NaVO2 (C2/m), neutral missing O atom, in-plane biaxial strain of +1.5%, (001) orientation (parent hexagonal {0001}), 36-atom simulation cell, elemental phases as reference; GGA-PBEsol (remark: not the ground state); defect formation energy 5.4 eV
WMoSi2C4 (P3m1), neutral missing C atom (next to 3 Mo and 1 Si), 32-atom supercell, elemental reference states; GGA-PBEsol; defect formation energy 0.7 eV
monoclinic ZrO2 (P21/c), neutral Zr vacancy, 24-atom cell, Zr-rich; GGA-PBEsol (remark: doubtful: it includes the strain energy of another functional's geometry); defect formation energy 16.5 eV
Pb3C2Ge (P3m1), neutral Ge vacancy, 24-atom cell, from the pure elements; PET-OMat-S (machine-learned potential); defect formation energy -1.5 eV
BaSr2Ti3O9 (P4/mmm), neutral missing Sr atom, 30-atom supercell, elemental reference states; GGA-PBEsol (remark: doubtful: the cell's symmetry or starting geometry may have kept it from a lower structure); defect formation energy 9.0 eV
scandium aluminate (ScAlO3) (R3c), neutral missing Al atom, 40-atom supercell, elemental reference states; MACE-MPA-0+D3(BJ) (machine-learned potential); defect formation energy 12.2 eV
Rb4FeSbCl12 (P4/mmm), neutral Sb interstitial, 36-atom cell, from the pure elements; GGA-PBEsol (remark: doubtful: it includes the strain energy of another functional's geometry); defect formation energy -2.3 eV
Ge3Si3N8 (R3), neutral antisite Si on the Ge sublattice, 28-atom supercell, elemental reference states; GGA-PBE (remark: doubtful: it includes the strain energy of another functional's geometry); defect formation energy -2.6 eV
CdHgS2 (P-4m2), neutral antisite Hg on the S sublattice, 32-atom supercell, elemental reference states; GGA-PBE (remark: doubtful: it includes the strain energy of another functional's geometry); defect formation energy 2.8 eV
Si3C2Ge (P2_1), neutral Li interstitial, 24-atom supercell, elemental reference states; GGA-PBEsol; defect formation energy 1.2 eV
PdAs2 (Pa-3), neutral O interstitial, 24-atom cell, Pd-rich; MACE-MPA-0 (machine-learned potential); defect formation energy 0.0 eV
GeSi9 (R3m), neutral missing Si atom (site 7 of 9), Ge-rich case, periodic cell with 40 atoms; PET-OMAD-S (machine-learned potential); defect formation energy 2.5 eV
Mg5Hg3 (P6_3/mcm), neutral antisite Hg on the Mg sublattice (8-fold site), Mg-rich case, periodic cell with 32 atoms; PBE+D3(BJ) (remark: doubtful: it includes the strain energy of another functional's geometry); defect formation energy 0.9 eV
TaTi2SnSe8 (P2/m), neutral Li interstitial, 24-atom cell, from the pure elements; optB88-vdW (remark: doubtful: it includes the strain energy of another functional's geometry); defect formation energy -1.6 eV
InAlN2 (P3m1), neutral missing In atom, 36-atom supercell, elemental reference states; GGA-PBEsol; defect formation energy 6.1 eV
monoclinic hafnium oxide, neutral missing O atom (4-fold site), Hf-rich case, periodic cell with 24 atoms; AM05 (remark: doubtful: it includes the strain energy of another functional's geometry); defect formation energy 1.1 eV
zincochromite (zinc chromite), neutral missing O atom, 28-atom supercell, elemental reference states; GGA-PBE (remark: not the ground state; doubtful: it includes the strain energy of another functional's geometry); defect formation energy 4.5 eV
ZnCdGaAl3O8 (R3m), neutral Zn-on-Al antisite, 28-atom cell, from the pure elements; r²SCAN (remark: doubtful: it includes the strain energy of another functional's geometry); defect formation energy 6.1 eV
CaZn2Si2 (Imm2), neutral interstitial Si, 25-atom supercell, elemental reference states; DFT-LDA; defect formation energy 2.6 eV
ZrTi4N5 (C2/m), neutral missing Ti atom (site 2 of 2), 30-atom supercell, elemental reference states; r²SCAN; defect formation energy 2.9 eV
Ga2PAs (P2), neutral antisite As on the P sublattice (site 2 of 2), 32-atom supercell, elemental reference states; DFT-LDA; defect formation energy 0.2 eV
SiGe (P1), neutral missing Ge atom (site 4 of 4), Si-rich case, periodic cell with 32 atoms; GGA-PBEsol; defect formation energy 2.9 eV
InGa7Se8 (P3m1), neutral Li interstitial, 48-atom cell, from the pure elements; DFT-LDA (remark: doubtful: it includes the strain energy of another functional's geometry); defect formation energy -0.5 eV
Ge7Si (Pmm2), neutral missing Ge atom (site 1 of 5), biaxially strained by +3% in the (100) plane ({110} in cubic notation), cell of 32 atoms, silicon-rich conditions; GGA-PBEsol; defect formation energy 2.9 eV